Simulation summary

compound  symmetry  case  theory  remark  result
the gas-phase ion-pair formation e⁻ + Hf(vinyl)4 → Hf(vinyl)3⁺ + C2H3⁻ + e⁻  -  -  B2GP-PLYP-D3(BJ)//ωB97X-D3(BJ)  not checked against measurements  thermochemical threshold energy at 0 K 8.80 eV
H₃O⁺-assisted hydrolysis of SiF₃–OSi(OH)F₂ (a cluster mimicking SiO₂) at the Si–O bond in water  -  3 further explicit waters, etchant at 1 mol/L, associative path  LC-ωPBE-D3(BJ)/SMD//B3LYP-D4  this method missed its lab check; the change with temperature is unreliable; probably too high, as the hydronium must stay beside the bond  log10 of the Eyring rate per bond in s⁻¹ (80 °C, 1 mol/L of etchant) 1.0; log10 of the Eyring rate per bond in s⁻¹ (160 °C, 1 mol/L of etchant) 1.2
cubic V (vanadium)  Im3̄m  interstitial nitrogen diffusion  PBEsol + harmonic transition-state theory on rescaled r2SCAN geometries and vibrations  the same calculation in r2SCAN missed its lab check on diffusivities; run without spin, though r2SCAN would give the crystal moments  log10 of the diffusivity in m²/s (100 °C) -27.1; log10 of the diffusivity in m²/s (400 °C) -18.0; log10 of the diffusivity in m²/s (800 °C) -13.7; activation energy of diffusion (Arrhenius slope at 400 °C) 1.52 eV; log10 of the diffusion prefactor D0 in m²/s (400 °C) -6.6
clean Si(001)-(2×1) surface  -  reaction Si2H6(g) → Si2H5* + H* (dissociative adsorption) at neighbouring atoms of two dimers in one row (bare Si and bare Si), 2.36 nm² cell  r2SCAN+rVV10  -  zero-point correction to the activation barrier (from the adsorbed state) -0.04 eV; zero-point correction to the transition-state energy (relative to the separated reactants) -0.01 eV; zero-point correction to the adsorption energy before reaction 0.02 eV; zero-point correction to the reaction energy (from the separated reactants to the product) 0.03 eV
unsupported (101) nanosheet comprising 5 cationic layers of m-ZrO₂ (P21/c)  -  bare  one-shot HSE06 on r2SCAN+rVV10 orbitals and geometries  not checked against measurements  surface energy (mean of both faces) 1.56 J/m2; energy relative to the bulk monoclinic (P21/c) phase 806.9 meV per cation
reaction of the silicon oxynitride model cluster Si(NHSiH₃)(OSiH₃)(OH)-NHSiH₃ with HF and H₃O⁺ in water to break the Si–N bond  -  3 further explicit waters, etchant at 1 mol/L, its parts already together, an alternative to the lowest path found, associative path  PBE0-D3(BJ)/SMD//B3LYP-D4  this method missed its lab check; rough, as a constrained structure stands in for a saddle; ωB97M-V's Si-N barriers are far below those from measured etch rates  Gibbs energy barrier at 25 °C (largest rise from the reactants or any minimum reached first) 37.3 kJ/mol
an extra Cu atom in hydrogenated amorphous silicon nitride (SiN:H) with 20% H  -  charge 0, mean over cells  DD-PBE0 on r2SCAN geometries  not checked against measurements; the glass is a bond-switching model; charge or spin leaves the guest in some cells; the guest binds to a flaw of the glass in some cells  barrier to migrate 10 Å from its lowest site 1.45 eV
H/Rh(111) (single adatom)  -  -  RPBE  not checked against measurements  adsorption energy from the free atom (negative if bound) -2.670 eV